formula & system & theory & remark & result \\
\hline
low-density amorphous structure of InGaZnO$_4$ at 4.75 grams per cubic centimetre & O atom (bonded to 2 In and 1 Ga; 2.73 Å from the defect) at an O vacancy holding two H (charge 0; as two H on metals; the missing O was bonded to 1 In, 1 Ga and 1 Zn; nearest metals Ga at 2.0 Å, Zn at 2.2 Å, In at 2.2 Å, Ga at 3.0 Å and Zn at 3.7 Å) & HSE06 on r²SCAN geometries & such values missed their lab check; a learned potential made the glass; the sign means little, as η is near 1 & C_Q(¹⁷O) -5.58 MHz \\
non-crystalline In$_2$O$_3$ & O atom (bonded to 3 In; 3.10 Å from the defect) at an O vacancy (charge 0; the missing O was bonded to 3 In; nearest metals In at 1.7 Å, In at 2.0 Å, In at 2.6 Å, In at 3.8 Å and In at 3.8 Å) & HSE06 on r²SCAN geometries & such values missed their lab check; a learned potential made the glass; it may ionize in a larger cell & C_Q(¹⁷O) 4.63 MHz \\
amorphous Ga2O3 & O atom (bonded to 3 Ga at 1.86 to 1.91 Å) (the lower in coupling of 2 such), defect-free, quenched sample 2 & HSE06 on r²SCAN geometries & such values missed their lab check; a learned potential made the glass & C_Q(¹⁷O) 4.22 MHz \\
amorphous In-Ga-Zn oxide (In:Ga:Zn = 1:3:2) & O atom (bonded to 2 Ga and 1 Zn at 1.83 to 1.99 Å) (the lower in coupling of 2 such), defect-free, quenched sample 4 & LAK on r²SCAN geometries & such values missed their lab check; a learned potential made the glass & C_Q(¹⁷O) 2.73 MHz \\
amorphous 10:1:1 indium-gallium-zinc oxide & O atom (bonded to 2 In, 1 Ga and 1 Zn; 3.81 Å from the defect) at interstitial H (charge -1; as a hydroxyl; nearest metals Zn at 2.5 Å, In at 2.6 Å, In at 2.7 Å, In at 3.4 Å and In at 3.6 Å) & LAK on r²SCAN geometries & such values missed their lab check; a learned potential made the glass; it may ionize in a larger cell; metals trap two of the electrons, and in HSE06 such forms are almost never as stable as charge +1; includes a lasting rearrangement of the glass & C_Q(¹⁷O) 2.55 MHz \\
a-In-Ga-O (cation ratio In:Ga = 1:2) & O atom (bonded to 2 In and 2 Ga; 3.51 Å from the defect) at interstitial H (charge -1; as a hydroxyl; nearest metals In at 2.4 Å, In at 2.7 Å, In at 2.7 Å, In at 2.8 Å and In at 3.0 Å) & HSE06 on r²SCAN geometries & such values missed their lab check; a learned potential made the glass; it may ionize in a larger cell; metals trap two of the electrons, and in HSE06 such forms are almost never as stable as charge +1; includes a lasting rearrangement of the glass & C_Q(¹⁷O) 1.69 MHz \\
amorphous 3:1:2 indium-gallium-zinc oxide & O atom (bonded to 2 In and 2 Zn; to 3 In and 1 Zn without the defect; 2.02 Å from the defect) at an O vacancy (charge +2; the missing O was bonded to 2 In and 2 Zn; nearest metals Zn at 2.1 Å, In at 2.4 Å, In at 2.5 Å, Zn at 2.5 Å and In at 3.2 Å) & LAK on r²SCAN geometries & such values missed their lab check; a learned potential made the glass & C_Q(¹⁷O) 1.98 MHz \\
amorphous 5:1:6 indium-gallium-zinc oxide & O atom (bonded to 2 In and 2 Zn; 2.88 Å from the defect) at interstitial H (charge +1; as a hydroxyl; nearest metals Zn at 2.5 Å, Zn at 2.6 Å, In at 2.6 Å, In at 2.6 Å and In at 2.8 Å) & HSE06 on r²SCAN geometries & such values missed their lab check; a learned potential made the glass & C_Q(¹⁷O) 2.18 MHz \\
amorphous In-Ga oxide (In:Ga = 1:1) & O atom (bonded to 3 Ga; 3.55 Å from the defect) at interstitial H (charge -1; as a hydroxyl; nearest metals In at 2.6 Å, In at 2.7 Å, Ga at 2.8 Å, In at 2.8 Å and In at 3.0 Å) & r²SCAN & such values missed their lab check; a learned potential made the glass; the structure isn't a minimum in HSE06; metals trap two of the electrons, and in HSE06 such forms are almost never as stable as charge +1; includes a lasting rearrangement of the glass & C_Q(¹⁷O) 6.33 MHz; asymmetry parameter of the nuclear quadrupole interaction 0.46 \\
amorphous 1:1:2 indium-gallium-zinc oxide & O atom (bonded to 1 In, 1 Ga and 2 Zn; 2.80 Å from the defect) at an O vacancy holding one H (charge -1; as H on metal; the missing O was bonded to 2 Ga and 1 Zn; nearest metals Ga at 1.6 Å, Zn at 2.0 Å, In at 3.0 Å, Zn at 3.2 Å and Zn at 3.4 Å) & LAK on r²SCAN geometries & such values missed their lab check; a learned potential made the glass; it may ionize in a larger cell; metals trap two of the electrons, and in HSE06 such forms are almost never as stable as charge +1; includes a lasting rearrangement of the glass & C_Q(¹⁷O) 2.22 MHz \\
amorphous In-Ga-Zn oxide (In:Ga:Zn = 1:2:1) & O atom (bonded to 3 In and 1 Ga at 2.06 to 2.37 Å), defect-free, quenched sample 4 & r²SCAN & such values missed their lab check; a learned potential made the glass & C_Q(¹⁷O) -2.98 MHz; asymmetry parameter of the nuclear quadrupole interaction 0.88 \\
a-In-Zn-O (cation ratio In:Zn = 1:3) & O atom (bonded to 4 Zn; 3.68 Å from the defect) at interstitial H (charge -1; as H on metal; nearest metals Zn at 1.7 Å, Zn at 1.8 Å, In at 2.7 Å, Zn at 2.7 Å and Zn at 2.9 Å) & LAK on r²SCAN geometries & such values missed their lab check; a learned potential made the glass; usually not the lowest form at this charge & C_Q(¹⁷O) 3.06 MHz \\
amorphous 4:1:1 indium-gallium-zinc oxide & O atom (bonded to 3 In and 1 Zn; 3.69 Å from the defect) at an O vacancy (charge 0; the missing O was bonded to 4 In; nearest metals In at 1.7 Å, In at 1.9 Å, In at 2.4 Å, In at 2.7 Å and In at 3.5 Å) & LAK on r²SCAN geometries & such values missed their lab check; a learned potential made the glass & C_Q(¹⁷O) -3.55 MHz \\
a-In-Zn-O (cation ratio In:Zn = 5:1) & O atom (bonded to 3 In and 1 Zn at 1.99 to 2.23 Å), quenched, defect-free, sample ID 2 & r²SCAN with semicore states & such values missed their lab check; a learned potential made the glass & C_Q(¹⁷O) 2.43 MHz \\
amorphous 1:1:4 indium-gallium-zinc oxide & O atom (bonded to 1 In and 3 Zn at 1.96 to 2.11 Å) (the higher in coupling of 2 such), quenched, defect-free, sample ID 4 & LAK on r²SCAN geometries & such values missed their lab check; a learned potential made the glass & C_Q(¹⁷O) 1.93 MHz \\
a-Ga-Zn-O (cation ratio Ga:Zn = 5:1) & O atom (bonded to 2 Ga; 3.14 Å from the defect) at an O vacancy (charge 0; the missing O was bonded to 3 Ga; nearest metals Ga at 1.5 Å, Ga at 1.6 Å, Ga at 2.2 Å, Ga at 3.4 Å and Ga at 3.7 Å) & r²SCAN & such values missed their lab check; a learned potential made the glass; the sign means little, as η is near 1 & C_Q(¹⁷O) -5.19 MHz; asymmetry parameter of the nuclear quadrupole interaction 0.90 \\
amorphous 3:2:1 indium-gallium-zinc oxide & O atom (bonded to 2 In, 1 Ga and 1 Zn; 3.76 Å from the defect) at an O vacancy (charge 0; the missing O was bonded to 2 In and 2 Ga; nearest metals In at 2.1 Å, In at 2.1 Å, Ga at 2.1 Å, Ga at 2.4 Å and In at 3.5 Å) & HSE06 on r²SCAN geometries & such values missed their lab check; a learned potential made the glass & C_Q(¹⁷O) 2.22 MHz \\
amorphous In-Ga-Zn oxide (In:Ga:Zn = 4:2:3) & O atom (bonded to 1 Ga and 2 Zn at 1.83 to 1.96 Å), defect-free, quenched sample 5 & LAK on r²SCAN geometries & such values missed their lab check; a learned potential made the glass & C_Q(¹⁷O) 4.80 MHz \\
amorphous 1:4:1 indium-gallium-zinc oxide & O atom (bonded to 1 In and 2 Ga at 1.90 to 2.20 Å), quenched, defect-free, sample ID 1 & r²SCAN with semicore states & such values missed their lab check; a learned potential made the glass & C_Q(¹⁷O) 5.68 MHz \\
a-In-Ga-O (cation ratio In:Ga = 3:1) & O atom (bonded to 4 In; 2.71 Å from the defect) at an O vacancy (charge +2; the missing O was bonded to 4 In and 1 Ga; nearest metals Ga at 2.2 Å, In at 2.2 Å, In at 2.4 Å, In at 2.5 Å and In at 2.6 Å) & HSE06 on r²SCAN geometries & such values missed their lab check; a learned potential made the glass; includes a lasting rearrangement of the glass & C_Q(¹⁷O) 3.11 MHz \\
a-In-Ga-O (cation ratio In:Ga = 2:1) & O atom (bonded to 2 In and 2 Ga; 3.48 Å from the defect) at interstitial H (charge +1; as a hydroxyl; nearest metals Ga at 2.4 Å, In at 2.4 Å, Ga at 2.6 Å, Ga at 2.6 Å and In at 2.8 Å) & LAK on r²SCAN geometries & such values missed their lab check; a learned potential made the glass; includes a lasting rearrangement of the glass & C_Q(¹⁷O) 2.37 MHz \\
a-Ga-Zn-O (cation ratio Ga:Zn = 1:5) & O atom (bonded to 1 Ga and 2 Zn; 2.80 Å from the defect) at an O vacancy holding one H (charge +1; as H on metal; the missing O was bonded to 4 Zn; nearest metals Zn at 1.7 Å, Zn at 2.1 Å, Zn at 2.7 Å, Zn at 2.7 Å and Ga at 3.2 Å) & LAK on r²SCAN geometries & such values missed their lab check; a learned potential made the glass & C_Q(¹⁷O) -2.99 MHz \\
amorphous Ga-Zn oxide (Ga:Zn = 2:1) & O atom (bonded to 2 Ga and 1 Zn; 2.95 Å from the defect) at interstitial H (charge -1; as a hydroxyl; nearest metals Ga at 2.5 Å, Ga at 2.5 Å, Zn at 2.9 Å, Ga at 3.0 Å and Ga at 3.2 Å) & r²SCAN & such values missed their lab check; a learned potential made the glass; metals trap two of the electrons, and in HSE06 such forms are almost never as stable as charge +1; includes a lasting rearrangement of the glass & C_Q(¹⁷O) 4.43 MHz; asymmetry parameter of the nuclear quadrupole interaction 0.35 \\
amorphous 2:2:1 indium-gallium-zinc oxide & O atom (bonded to 2 In and 1 Ga at 2.00 to 2.12 Å), quenched, defect-free, sample ID 6 & LAK on r²SCAN geometries & such values missed their lab check; a learned potential made the glass & C_Q(¹⁷O) 3.16 MHz \\